Computed values

Tricarbonyl(trimethylenemethane)ruthenium adsorbed on a full inhibitor layer of (dimethylamino)trimethylsilane (bound by SiMe3(NMe2) + H* → SiC3H9* + C2H7N; 2.8 per nm²) on amorphous SiO2 with 4.1 OH per nm² (1.45 nm² cell, gas at 10 Pa) was studied in transition-state theory on optB88-vdW//r2SCAN+rVV10 (remark: not checked against measurements; one patch of a glass that a learned potential made; the slab has a lower form; with estimated vibrations), where its log10 θeq of the intact molecule at 250 °C, neglecting reactions equals -7.5.
Trimethylaluminium adsorbed on a full inhibitor layer of acetic acid (bound by AcOH + OH* → C2H3O2* + H2O; 5.4 per nm²) on a-Al2O3 with an OH site density of 7.2 sites/nm² (cell footprint 1.11 nm², gas pressure set to 10 Pa) was studied in transition-state theory on rev-vdW-DF2//r2SCAN+rVV10 (remark: not checked against measurements; one patch of a glass that a learned potential made; the reference layer relaxed to a lower form; the slab has a lower form; with estimated vibrations), where its log10 θeq of the intact molecule at 250 °C, neglecting reactions equals -4.0.
Within transition-state theory on r2SCAN+rVV10, HfCl4 adsorbed on a full inhibitor layer of hexafluoroacetylacetone (enol) (bound by Hhfac → C5HO2F6* + ½ H2; 2.7 per nm²) on bare Cu(111) (1.48 nm² cell, gas at 10 Pa) (remark: not checked against measurements; with estimated vibrations) is found to have a log10 θeq of the intact molecule at 250 °C, neglecting reactions of -9.1.
Within transition-state theory on r2SCAN+rVV10, tetrakis(dimethylamido)hafnium adsorbed on a full inhibitor layer of methanesulfonic acid (bound by MeSO3H → CH3SO3* + ½ H2; 5.7 per nm²), less one molecule per cell, on clean (0001) facet of Ru (cell footprint 1.57 nm², gas pressure set to 10 Pa) (remark: not checked against measurements; the inhibitors move aside, over an unknown barrier; with estimated vibrations) is found to have a log10 θeq of the intact molecule at 250 °C, neglecting reactions of -5.4.
Tetrakis(dimethylamido)hafnium adsorbed on a full inhibitor layer of butanoic acid (bound by nPrCOOH → C4H7O* + O* + ½ H2; 4.0 per nm²), less one molecule per cell, on clean (110) facet of W (cell footprint 1.48 nm², gas pressure set to 10 Pa) was studied in transition-state theory on r2SCAN+rVV10 (remark: not checked against measurements; with estimated vibrations), where its log10 θeq of the intact molecule at 250 °C, neglecting reactions equals -4.2.
Tricarbonyl(trimethylenemethane)ruthenium adsorbed on a full inhibitor layer of dichlorodimethylsilane (bound by SiMe2Cl2 + H* → SiC2H6Cl* + HCl; 2.6 per nm²), less one molecule per cell, on amorphous Si3N4, surface groups: 4.3 NH2/nm² + 4.3 NH/nm² (cell footprint 1.16 nm², gas pressure set to 10 Pa) was studied in transition-state theory on rev-vdW-DF2//r2SCAN+rVV10 (remark: not checked against measurements; one patch of a glass that a learned potential made; the slab has a lower form; with estimated vibrations), where its log10 θeq of the intact molecule at 250 °C, neglecting reactions equals -9.4.
Within transition-state theory on r2SCAN+rVV10, bis(ethylbenzene)molybdenum adsorbed on a full inhibitor layer of aniline (bound by aniline → C6H6N* + ½ H2; 4.5 per nm²), less one molecule per cell, on clean TiN(100) (cell footprint 1.78 nm², gas pressure set to 10 Pa) (remark: not checked against measurements; a structure isn't fully relaxed; with estimated vibrations) is found to have a log10 θeq of the intact molecule at 250 °C, neglecting reactions of -7.6.
Within transition-state theory on r2SCAN+rVV10, PCl3 adsorbed on H-covered Si0.5Ge0.5(100)-(2×1) in which both atoms of every dimer carry one H each (cell footprint 1.22 nm², gas pressure set to 10 Pa) (remark: not checked against measurements; one random arrangement of the alloy) is found to have a log10 θeq of the intact molecule at 250 °C, neglecting reactions of -9.4.
Within transition-state theory on r2SCAN+rVV10, H2 adsorbed on a full inhibitor layer of butylphosphonic acid (bound by BuPO3H2 + OH* → PC4H10O3* + H2O; 4.7 per nm²) on a-Ta2O5 with an OH site density of 4.7 sites/nm² (cell footprint 1.27 nm², gas pressure set to 10 Pa) (remark: this method missed its lab check on layers' densities and losses; one patch of a glass that a learned potential made; the reference surface relaxed to a lower form; the slab has a lower form) is found to have a log10 θeq of the intact molecule at 250 °C, neglecting reactions of -7.7.
Within transition-state theory on optB88-vdW//r2SCAN+rVV10, MoO2Cl2 adsorbed on a full inhibitor layer of 3-hexyne (bound by hexyne → C6H9* + ½ H2; 3.3 per nm²) on clean (110) facet of Mo (cell footprint 1.54 nm², gas pressure set to 10 Pa) (remark: not checked against measurements; the adsorbed precursor is ionized, so this holds only at about one per cell; with estimated vibrations) is found to have a log10 θeq of the intact molecule at 400 °C, neglecting reactions of -7.8.
Within transition-state theory on rev-vdW-DF2//r2SCAN+rVV10, tetrakis(dimethylamido)hafnium adsorbed on a full inhibitor layer of aniline (bound by aniline + OH* → C6H6N* + H2O; 4.2 per nm²) on Cu2O(100) with a bridging OH density of 5.6 nm⁻², as a model of the native oxide on Cu (cell footprint 1.43 nm², gas pressure set to 10 Pa) (remark: not checked against measurements; with estimated vibrations) is found to have a log10 θeq of the intact molecule at 250 °C, neglecting reactions of -10.2.
Within transition-state theory on optB88-vdW//r2SCAN+rVV10, Mo(CO)6 adsorbed on amorphous HfO2 with 6.7 OH per nm² (1.19 nm² cell, gas at 10 Pa) (remark: not checked against measurements; one patch of a glass that a learned potential made) is found to have a log10 θeq of the intact molecule at 250 °C, neglecting reactions of -5.8.
HfI4 adsorbed on AlN(0001), with NH2 on three in four of the top Al atoms and NH3 on the rest (1.00 nm² cell, gas at 10 Pa) was studied in transition-state theory on HSE06-D3(BJ)//r2SCAN+rVV10 (remark: not checked against measurements; the polar slab has an unscreened field), where its log10 θeq of the intact molecule at 250 °C, neglecting reactions equals 0.0.
MoO2Cl2 adsorbed on a full inhibitor layer of (dimethylamino)trimethylsilane (bound by SiMe3(NMe2) → SiC3H9* + C2H6N*; 1.3 per nm²), less one molecule per cell, on pristine C54-TiSi2(001) (cell footprint 1.57 nm², gas pressure set to 10 Pa) was studied in transition-state theory on optB88-vdW//r2SCAN+rVV10 (remark: not checked against measurements; its electronic state is in doubt; the slab has a lower form; with estimated vibrations), where its log10 θeq of the intact molecule at 400 °C, neglecting reactions equals 0.0.